DFT results

Crystal	Space group	Case	Method	Remark	Result
CaMn2Bi2	P-3m1	neutral Mn vacancy, 30-atom cell, from the pure elements	DFT (r2SCAN)	-	formation energy 1.17 eV
MnOF₂	P2₁/c	(010) facet, film thickness 9.8 Å	DFT (PBEsol)	-	computed band gap 0.22 eV
Cu2InAlS4	I-42m	(100) surface, 13.5 Å film	hybrid DFT (HSE06)	-	computed smallest direct gap 1.784 eV
TaNiP	Pnma	neutral B interstitial, 24-atom cell, from the pure elements	r2SCAN+SOC	-	formation energy 3.40 eV
alpha-MgAgSb	-	Ge-for-Sb substitution (Ge(Sb)), 1 out of 8	DFT (LDA)	doubtful: it includes the strain energy of another functional's geometry	substitution energy 0.52 eV
Hf₄GeC₂Bi	P6̄m2	(112̄0) facet, film thickness 6.7 Å	DFT (r2SCAN)	-	density of states within about 0.2 eV of the Fermi level 0.440 states/eV per atom
Ti3Cu4Si2	P-62m	(10-10) surface, 20.9 Å film	AM05	doubtful: it includes the strain energy of another functional's geometry	surface energy 2.62 J/m2
La2Co3Ir	R-3m	-	DFT (PBEsol)	-	bulk modulus 148 GPa
Sr₃Ti₂O₆	I4/mmm	(101) facet, film thickness 3.8 Å	DFT (PBEsol)	-	work function 2.64 eV
BaH2Cu3V2O10	C2/m	S substituting for O (site 1 of 4), 1 in 20	GAM	not the ground state; doubtful: the moment doesn't fit the electron count, so bands are partly filled on this k-mesh	net spin moment of the cell 1 μB; largest spin moment on one atom 0.325 μB
SnSi₅N₈	Pm	neutral vacant Si site (Va(Si)) (site 2 of 5), 28-atom host supercell, chemical potentials taken from the elemental phases	vdW-DF3-opt1	doubtful: it includes the strain energy of another functional's geometry	formation energy 7.21 eV
SbSeI	P2₁/c	Te-for-I substitution (Te(I)), 1 out of 12	r2SCAN+D4	doubtful	net spin moment of the cell 1 μB; largest spin moment on one atom 0.384 μB
BaRu2O6	P-31m	-	PBEsol+DMFT	-	largest lasting moment of a d shell in the paramagnet 0.743 μB; largest instantaneous moment of a d shell 1.827 μB; mass enhancement of the quasiparticles 1.837
HfTi₃Bi₂P₂	P3m1	(112̄0) facet, film thickness 7.3 Å	BEEF-vdW	doubtful: it includes the strain energy of another functional's geometry	surface energy 1.39 J/m2
K₂CdN₁₂	C2/m	-	DFT (LDA)	-	computed widest gap near the Fermi level 2.987 eV; computed gap between filled and empty levels 2.987 eV
NiSn₂	Pnma	-	OFR2	-	density of states within about 0.4 eV of the Fermi level 0.492 states/eV per atom